With r2SCAN, we obtain for an O vacancy near the interface of SiO2 on Si3N4 (2.6 Å into the amorphous SiO2 from interface 2, at a site bonded to 2 Si) (remark: one site in one model; shallow levels aren't counted) a stable charge with the Fermi level at the VBM of amorphous Si3N4 of 2 e and a stable charge with the Fermi level at the CBM of amorphous Si3N4 of 0.00 e.